HSE06 predicts that interstitial H near the interface of amorphous SiO2 on amorphous InGaZnO4 (3.5 Å into the amorphous InGaZnO4 from interface 1, bonded to 1 O at charge +1, bonded to 1 Ga at charge -1) (remark: one site in one model; its depth differs with its charge) has a spin-only total magnetic moment of the supercell, charge state -1 of 0.00 Bohr magnetons, a H–Ga bond length, the shortest bond of the H atom, in charge state -1 of 1.615 angstrom and an IAO atomic charge of H for the defect in charge state -1 of -0.21 e.
HSE06 gives a C vacancy near the interface of SiO2 on 4H-SiC(1-100) (5.6 Å into the 4H-SiC from interface 1, at a site bonded to 4 Si) (remark: one site in one model) a spin-only total magnetic moment of the supercell, charge state +1 of 1 Bohr magnetons, a minimum Si–Si distance across the vacancy (q = +1) of 2.90 angstrom and a largest atomic Hirshfeld spin population, on Si, charge state +1 of 0.28 Bohr magnetons.
HSE06 predicts that oxygen vacancy with incorporated nitrogen near the interface between amorphous HfO₂ and the amorphous InGaZn₄O₇ beneath it (1.0 Å into the a-HfO₂ from interface 1) (remark: one site in one model) has a spin-only total magnetic moment of the supercell, charge state +1 of 0.00 Bohr magnetons, a N–O bond length, the shortest bond of the N atom, in charge state +1 of 1.487 angstrom and an IAO atomic charge of N for the defect in charge state +1 of -0.73 e.
HSE06 gives Nb_Mo in free-standing monolayer MoSi₂N₄ (remark: such sites, shapes and spins missed their lab check) a total spin magnetisation (q = +1) of 0.0 Bohr magnetons, a nearest-neighbor Nb–N distance in charge state +1 of 2.10 angstrom, a Bader partial charge on the Nb atom, cell charge +1 of 2.12 e, a total spin magnetisation (q = 0) of 1 Bohr magnetons, a nearest-neighbor Nb–N distance in charge state 0 of 2.10 angstrom and a Bader partial charge on the Nb atom, cell charge 0 of 2.11 e.
HSE06 gives an O dangling bond (backed by one Si) with added H near the interface of SiO2 on Si(111) (4.2 Å into the a-SiO₂ from interface 1) (remark: one site in one model) a spin-only total magnetic moment of the supercell, charge state 0 of 0.00 Bohr magnetons.
HSE06 gives an O vacancy near the interface of HfO₂/SiO₂ on Si(001) (in a-HfO₂, 1.6 Å from interface 2, the first SiO₂–HfO₂ interface, 3-fold Hf-coordinated site) (remark: one site in one model; the defect moves or rebonds away from this site) a spin-only total magnetic moment of the supercell, charge state 0 of 0.00 Bohr magnetons and a minimum Hf–Hf distance across the vacancy (q = 0) of 3.82 angstrom.
HSE06 gives a threefold-coordinated N with a dangling bond (bonded to three Ga) near the Al₂O₃/GaN(0001) interface (1.2 Å from the Al₂O₃/N-face GaN(0001̄) interface (interface 2), on the GaN side) (remark: one site in one model) a spin-only total magnetic moment of the supercell, charge state -1 of 0.00 Bohr magnetons, a N–Ga bond length, the shortest bond of the N atom, in charge state -1 of 1.864 angstrom and an IAO atomic charge of N for the defect in charge state -1 of -0.92 e.
HSE06 predicts that an O vacancy with added H near the interface of amorphous HfO2 on amorphous SiO2 (0.3 Å into the amorphous HfO2 from interface 1) (remark: one site in one model; the passivant doesn't stay bonded at the defect) has a spin-only total magnetic moment of the supercell, charge state +3 of 0.00 Bohr magnetons, a H–O bond length, the shortest bond of the H atom, in charge state +3 of 0.961 angstrom and an IAO atomic charge of H for the defect in charge state +3 of 0.41 e.
HSE06 gives N_Te defect in a free-standing 2H-MoTe₂ monolayer (remark: such sites, shapes and spins missed their lab check) a total spin magnetisation (q = -1) of 0.0 Bohr magnetons, a nearest-neighbor N–Mo distance in charge state -1 of 1.98 angstrom and a Bader partial charge on the N atom, cell charge -1 of -1.24 e.
HSE06 predicts that oxygen vacancy with incorporated hydrogen near the interface between amorphous Al₂O₃ and the amorphous SiO₂ beneath it (1.2 Å into the a-Al₂O₃ from interface 1) (remark: one site in one model) has a spin-only total magnetic moment of the supercell, charge state 0 of 1 Bohr magnetons, a H–Al bond length, the shortest bond of the H atom, in charge state 0 of 1.73 angstrom, an IAO atomic charge of H for the defect in charge state 0 of -0.25 e and a largest atomic Hirshfeld spin population, on Al, charge state 0 of 0.26 Bohr magnetons.
HSE06 gives an O vacancy with added 2 H near the interface of orthorhombic Hf0.5Zr0.5O2(100) on amorphous SiO2 (offset 0.7 Å from interface no. 1 toward the interior of the orthorhombic Hf₀.₅Zr₀.₅O₂) (remark: one site in one model) a spin-only total magnetic moment of the supercell, charge state +1 of 1 Bohr magnetons and a largest atomic Hirshfeld spin population, on Zr, charge state +1 of 0.62 Bohr magnetons.
HSE06 gives niobium occupying one tungsten site in a single layer of 2H-WSe₂ in vacuum with both in-plane lattice constants expanded by 4% (remark: the spin is unsure; such sites, shapes and spins missed their lab check) a total spin magnetisation (q = +1) of 2 Bohr magnetons.